Within r²SCAN, orthorhombic Au2ZnZr in #59 (remark: metallic, and in good metals electrons carry most of the heat) is found to have a Pugh's ratio B/G of 6.69, a P-wave velocity V_P of 3.64 km/s, a shear-wave speed c_s of 1.29 km/s, a Debye sound velocity v_D of 1.46 km/s, a θ_D of 167 K and a theoretical minimum κ_L of 0.51 W m⁻¹ K⁻¹. monoclinic As2AuSc6Se3 in #12 was studied in r²SCAN, where its interband imaginary permittivity ε″ at 3 eV equals 6.7 and its interband imaginary permittivity ε″ at 5 eV equals 9.2. tetragonal FrNb3O10Sr2 in #123 was studied in r²SCAN shifted to the HSE06 gap, where its ordinary-ray index of refraction at a wavelength of 589 nm equals 2.09 and its n (E ∥ c, λ = 589 nm) equals 2.13. rhombohedral N2Zr3 in #167 was studied in r²SCAN, where its atomic volume equals 14.5 Å³/atom. monoclinic CoI4Rb2 in #11 was studied in r²SCAN+U+rVV10, where its average on-site plus induced spin moment μ_s per Co equals 3 Bohr magnetons. tetragonal MnO4Zn2 in #95 was studied in r²SCAN+U, where its first-neighbor distance r(Mn–O) equals 1.88 Å and its first-neighbor distance r(Zn–O) equals 1.96 Å. Within r²SCAN, tetragonal AgCa2Si3Zn4 in #115 is found to have an interband imaginary permittivity ε″ at 3 eV of 21 and an interband imaginary permittivity ε″ at 5 eV of 7.1. Within r²SCAN, tetragonal LaMn2P2 in #139 is found to have a mean ε2 over 800–2500 nm (interband only, no Drude term) of 15. Within r²SCAN+rVV10, orthorhombic AsBiSr3 in #59 is found to have a Pugh's ratio B/G of 1.61, a P-wave velocity V_P of 3.54 km/s, a shear-wave speed c_s of 2.06 km/s, a Debye sound velocity v_D of 2.29 km/s, a θ_D of 206 K and a theoretical minimum κ_L of 0.39 W m⁻¹ K⁻¹. orthorhombic Ca2Cl5Rb in #71 was studied in r²SCAN+rVV10, where its 4p orbital population per Rb atom (occupied states) equals 6.0, its mean energy of the filled rubidium 4p states measured from the valence band edge equals -9.09 eV, its 3p orbital population per Cl atom (occupied states) equals 5.8 and its mean energy of the filled chlorine 3p states measured from the valence band edge equals -1.60 eV. monoclinic Br2ClI3Rb6 in #12 was studied in r²SCAN+rVV10, where its E_above_hull equals 11 meV per atom, its E_coh per atom equals 3.02 eV per atom, its density equals 3.48 g/cm3 and its formation energy with SOC equals -1.878 eV per atom. Within r²SCAN+rVV10, monoclinic RhSb2Sr2 in #12 is found to have a 4d orbital population per Rh atom (occupied states) of 8.6, a centre of gravity of the occupied Rh 4d states with respect to the Fermi energy of -2.26 eV, a 5s orbital population per Sb atom (occupied states) of 1.7, a centre of gravity of the occupied Sb 5s states with respect to the Fermi energy of -9.29 eV, a 5p orbital population per Sb atom (occupied states) of 4.1 and a centre of gravity of the occupied Sb 5p states with respect to the Fermi energy of -2.50 eV. Na2HoErS4 in P2/m was studied in r²SCAN (remark: 4f levels left out), where its E_above_hull equals 0.0 meV per atom and its density equals 4.73 g/cm3. SrPd5Ag7 in Imm2 was studied in r²SCAN, where its real part of the dielectric function at 633 nm equals -5.7 and its imaginary permittivity ε″ at 633 nm equals 13. orthorhombic Al3SiY3 in #44 was studied in r²SCAN, where its silicon electric field gradient (V_zz) equals 1.13 ×10²¹ V/m² and its EFG asymmetry (Si) equals 0.53. orthorhombic F4H2O2Zn3 in #58 was studied in r²SCAN, where its average partial charge on zinc by Bader partitioning equals 1.47 e, its average partial charge on oxygen by Bader partitioning equals -1.25 e, its average partial charge on hydrogen by Bader partitioning equals 0.62 e and its average partial charge on fluorine by Bader partitioning equals -0.79 e.